DFT results

Q: What does PBE+D3(BJ) give for orthorhombic Sb₂PClI₂ (Pmc2₁) (on the lattice of Sb2AsClI2)?
A: The mean distance to the nearest neighbour is 2.806 Å and the mean distance from the P site to its 3 nearest neighbours is 2.616 Å.

Q: What does DFT-PBEsol give for GaSi2 (P-3m1) (on the lattice of GaAl2)?
A: The mean distance to the nearest neighbour is 2.687 Å and the mean distance from the Si site to its 12 nearest neighbours is 2.827 Å.

Q: What does DFT-PBEsol give for hexagonal NiSb (+2% biaxial strain in the (0001) plane, other dimensions held)?
A: The mean distance to the nearest neighbour is 2.585 Å, the shortest distance from Ni to its first shell of neighbours is 2.539 Å and the longest distance from Ni to its first shell of neighbours is 2.631 Å.

Q: What does DFT-PBE give for a sheet of TiMo3S6Se2 (+1% biaxial strain in its plane)?
A: The mean distance to the nearest neighbour is 2.441 Å, the height between the outermost atoms is 3.230 Å, the shortest distance from Mo to its first shell of neighbours is 2.416 Å and the longest distance from Mo to its first shell of neighbours is 2.559 Å.

Task: estimate the DFT (r2SCAN) result for LaSi (Cmcm) (on the lattice of YbSi).
Answer: mean distance to the nearest neighbour 2.693 Å and mean distance from the La site to its 7 nearest neighbours 3.038 Å

Q: What does DFT-PBEsol give for tetragonal Ba₂SnTiO₆ (P4/mmm) (on the lattice of Pb2SnTiO6)?
A: The mean distance to the nearest neighbour is 2.150 Å and the mean distance from the Ba site to its first shell of neighbours is 2.835 Å.

Q: What does PBE+D3(BJ) give for Mo4S7Se (Pm) (-4.5% biaxial strain in the (001) plane, other dimensions held)?
A: The mean distance to the nearest neighbour is 2.380 Å, the shortest distance from Se to its first shell of neighbours is 2.497 Å and the longest distance from Se to its first shell of neighbours is 2.497 Å.

Q: What does DFT-PBE give for a 2D form of Sb₂Se₂Te (+3% biaxial strain in its plane)?
A: The mean distance to the nearest neighbour is 2.959 Å, the height between the outermost atoms is 6.786 Å, the shortest distance from Sb to its first shell of neighbours is 2.857 Å and the longest distance from Sb to its first shell of neighbours is 3.064 Å.

Q: What does DFT-PBEsol give for W4N3 (I4/mmm) (on the lattice of Nb4N3)?
A: The mean distance to the nearest neighbour is 2.163 Å and the mean distance from the W site to its first shell of neighbours is 2.196 Å.

Task: estimate the DFT-PBE result for rhombohedral Sc₃In₂N₅ (R-3m) (+1.5% biaxial strain in the (0001) plane, other dimensions held).
Answer: mean distance to the nearest neighbour 2.299 Å, shortest distance from Sc to its first shell of neighbours 2.278 Å and longest distance from Sc to its first shell of neighbours 2.311 Å

Q: What does DFT (LDA) give for a sheet of Ge2SSe3?
A: The mean distance to the nearest neighbour is 2.466 Å, the height between the outermost atoms is 3.037 Å, the lattice constant a is 3.480 Å, the lattice constant b is 6.069 Å and the mean distance from the Ge site to its 6 nearest neighbours is 2.498 Å.

Q: What does DFT-PBEsol give for trigonal InGa₂ScN₄ (P3m1) (+1% uniaxial strain along [0001], other dimensions held)?
A: The mean distance to the nearest neighbour is 2.006 Å, the shortest distance from Ga to its first shell of neighbours is 1.945 Å and the longest distance from Ga to its first shell of neighbours is 2.023 Å.

Q: What does DFT (r2SCAN) give for Zr2HfGeO8 (Cm) (on the lattice of Zr2TiGeO8)?
A: The mean distance to the nearest neighbour is 1.905 Å and the mean distance from the Hf site to its 6 nearest neighbours is 2.059 Å.

Q: What does DFT-PBEsol give for monoclinic Ge₂SiN₄ (P2₁/m) (+1.5% biaxial strain in the (001) plane, other dimensions held)?
A: The mean distance to the nearest neighbour is 1.793 Å, the shortest distance from N to its first shell of neighbours is 1.740 Å and the longest distance from N to its first shell of neighbours is 1.872 Å.

Task: estimate the DFT-PBEsol result for L12 Cu₃Au (Pm-3m) (on the lattice of Co3Au).
Answer: mean distance to the nearest neighbour 2.575 Å and mean distance from the Cu site to its 12 nearest neighbours 2.575 Å

Q: What does DFT-PBE give for hexagonal Mn₃Ni₃SbP₂ (P-6) (+2.4% biaxial strain in the (0001) plane, other dimensions held)?
A: The mean distance to the nearest neighbour is 2.392 Å, the shortest distance from Sb to its first shell of neighbours is 2.487 Å and the longest distance from Sb to its first shell of neighbours is 2.799 Å.

Q: What does DFT (r2SCAN) give for WNbCo6 (P4/mmm) (+3.6% biaxial strain in the (001) plane, other dimensions held)?
A: The mean distance to the nearest neighbour is 2.560 Å, the shortest distance from Co to its first shell of neighbours is 2.541 Å and the longest distance from Co to its first shell of neighbours is 2.623 Å.

Task: estimate the r2SCAN+D3(BJ) result for hexagonal PF₅ (P6₃/mmc) (+4.5% shear strain between [1-100] and [0001]).
Answer: mean distance to the nearest neighbour 1.557 Å, shortest distance from P to its first shell of neighbours 1.537 Å and longest distance from P to its first shell of neighbours 1.597 Å

Task: estimate the DFT-PBE result for orthorhombic NbHf₂MoC₄ (Cmm2) (on the lattice of NbW2MoC4).
Answer: mean distance to the nearest neighbour 2.164 Å and mean distance from the Hf site to its 6 nearest neighbours 2.272 Å

Q: What does DFT (r2SCAN) give for monoclinic Ta₂NbCN₂ (Pm) (on the lattice of Ta2VCN2)?
A: The mean distance to the nearest neighbour is 2.051 Å and the mean distance from the Nb site to its 6 nearest neighbours is 2.137 Å.

Task: estimate the DFT-PBEsol result for a 2D form of PdSeO₃ (+3% biaxial strain in its plane).
Answer: mean distance to the nearest neighbour 1.787 Å, height between the outermost atoms 3.811 Å, shortest distance from Pd to its first shell of neighbours 2.009 Å and longest distance from Pd to its first shell of neighbours 2.014 Å

Q: What does PBE+D3(BJ) give for trigonal Ga₅Al₃Se₈ (P3m1) (+2.25% shear strain between [1-100] and [0001])?
A: The mean distance to the nearest neighbour is 2.467 Å, the shortest distance from Al to its first shell of neighbours is 2.457 Å and the longest distance from Al to its first shell of neighbours is 2.495 Å.

Q: What does DFT-PBEsol give for TaMo3 (P4/mmm) (on the lattice of WMo3)?
A: The mean distance to the nearest neighbour is 2.708 Å and the mean distance from the Ta site to its 8 nearest neighbours is 2.737 Å.

Task: estimate the PBE+D3(BJ) result for trigonal Mo₂SSe₂Te (P3m1) (+1.5% biaxial strain in the (0001) plane, other dimensions held).
Answer: mean distance to the nearest neighbour 2.532 Å, shortest distance from Te to its first shell of neighbours 2.715 Å and longest distance from Te to its first shell of neighbours 2.715 Å

Q: What does DFT-PBEsol give for tetragonal RbVO₂ (P4/mmm) (on the lattice of KVO2)?
A: The mean distance to the nearest neighbour is 2.233 Å and the mean distance from the Rb site to its 6 nearest neighbours is 2.316 Å.

Q: What does DFT-PBEsol give for rutile CrO₂ (-2.4% biaxial strain in the (110) plane, other dimensions held)?
A: The mean distance to the nearest neighbour is 1.851 Å, the shortest distance from Cr to its first shell of neighbours is 1.834 Å and the longest distance from Cr to its first shell of neighbours is 1.877 Å.

Q: What does DFT-PBEsol give for RbScH4 (I-4m2) (on the lattice of RbAlH4)?
A: The mean distance to the nearest neighbour is 2.031 Å and the mean distance from the Sc site to its 4 nearest neighbours is 1.879 Å.

Task: estimate the DFT-PBEsol result for a 2D form of Zr₂VWSe₈ (+3.6% biaxial strain in its plane) (remark: not the ground state).
Answer: mean distance to the nearest neighbour 2.574 Å, height between the outermost atoms 3.204 Å, shortest distance from V to its first shell of neighbours 2.542 Å and longest distance from V to its first shell of neighbours 2.558 Å

Q: What does DFT-PBE give for a 2D form of GeBi₂Se₂Te₂ (+1% uniaxial strain in its plane, at right angles to a shortest lattice vector)?
A: The mean distance to the nearest neighbour is 2.950 Å, the height between the outermost atoms is 10.81 Å, the shortest distance from Se to its first shell of neighbours is 2.900 Å, the longest distance from Se to its first shell of neighbours is 3.298 Å and the transverse strain in the plane is -0.291 %.

Task: estimate the DFT-PBEsol result for a 2D form of GeSb₂SeTe₃ (+4% biaxial strain in its plane).
Answer: mean distance to the nearest neighbour 2.937 Å, height between the outermost atoms 10.45 Å, shortest distance from Sb to its first shell of neighbours 3.000 Å and longest distance from Sb to its first shell of neighbours 3.167 Å

Task: estimate the DFT-PBE result for Ta3VS10 (P4mm) (on the lattice of Ta3NbS10).
Answer: mean distance to the nearest neighbour 2.321 Å and mean distance from the V site to its 5 nearest neighbours 2.318 Å

Task: estimate the DFT (r2SCAN) result for hexagonal K₆ZnSe₄ (P6₃mc) (+1.5% biaxial strain in the (0001) plane, other dimensions held).
Answer: mean distance to the nearest neighbour 2.961 Å, shortest distance from Se to its first shell of neighbours 2.542 Å and longest distance from Se to its first shell of neighbours 2.552 Å